Calculated properties

At the HSE06 on r²SCAN geometries level, O-doped 3C-SiC (F-43m) with 3.12% of the Si sites substituted (1.5×10²¹ cm⁻³) (neutral dopants in a periodic supercell, undoped r2SCAN lattice parameters, C2v site symmetry, without SOC) (remark: not checked against measurements) shows a calculated mean energy of the minority-spin impurity band in the gap (above the valence band edge) of 2.30 eV, a calculated bottom of the minority-spin impurity band in the gap (above the valence band edge) of 2.05 eV, a calculated top of the minority-spin impurity band in the gap (above the valence band edge) of 2.44 eV, a filling of the minority-spin impurity band in the gap of 0.0 %, a share on O of the minority-spin impurity band in the gap of 9 % and a share on O's neighbors of the minority-spin impurity band in the gap of 44 %.

At the DFT-r2SCAN level, β-phase Ga2O3 (C2/m) at a doping level of 3.2×10²¹ cm⁻³ (Pb substituting for 8.33% of the Ga atoms) (neutral impurity under periodic boundary conditions, site surrounded by 6 O, site-symmetry group m (Cs), cell held at the undoped r2SCAN lattice, without spin-orbit coupling) (remark: not checked against measurements; its carriers are neither clearly free nor bound) shows a calculated mean energy of the minority-spin impurity band in the gap (above the valence band edge) of 2.86 eV, a calculated bottom of the minority-spin impurity band in the gap (above the valence band edge) of 2.05 eV, a calculated top of the minority-spin impurity band in the gap (above the valence band edge) of 3.10 eV, a filling of the minority-spin impurity band in the gap of 8 %, a share on Pb of the minority-spin impurity band in the gap of 38 % and a share on Pb's neighbors of the minority-spin impurity band in the gap of 49 %.

At the LAK on r²SCAN geometries level, AlSb (F-43m) with C on 1.56% of the Al sites (2.7×10²⁰ cm⁻³) (periodic array of neutral dopants, at the undoped r2SCAN+rVV10 lattice, no spin-orbit coupling) (remark: not checked against measurements) shows a calculated mean energy of the minority-spin impurity band in the gap (above the valence band edge) of 0.94 eV, a calculated bottom of the minority-spin impurity band in the gap (above the valence band edge) of 0.63 eV, a calculated top of the minority-spin impurity band in the gap (above the valence band edge) of 1.03 eV, a filling of the minority-spin impurity band in the gap of 5 %, a share on C of the minority-spin impurity band in the gap of 15 % and a share on C's neighbors of the minority-spin impurity band in the gap of 47 %.

At the TASK on r²SCAN geometries level, antimony-doped ZnSe (F-43m) with a dopant concentration of 6.9×10²⁰ atoms/cm³ (3.12% of the selenium replaced) (neutral dopant in a -43m configuration, repeated periodically, cell clamped at the dopant-free r2SCAN lattice, SO coupling ignored) (remark: not checked against measurements; another form is close in energy, and other methods may prefer it; its carriers are neither clearly free nor bound; the valence band edge is ill-defined) shows a calculated mean energy of the minority-spin impurity band in the gap (above the valence band edge) of 0.38 eV, a calculated bottom of the minority-spin impurity band in the gap (above the valence band edge) of 0.20 eV, a calculated top of the minority-spin impurity band in the gap (above the valence band edge) of 0.52 eV, a filling of the minority-spin impurity band in the gap of 67 %, a share on Sb of the minority-spin impurity band in the gap of 39 % and a share on Sb's neighbors of the minority-spin impurity band in the gap of 18 %.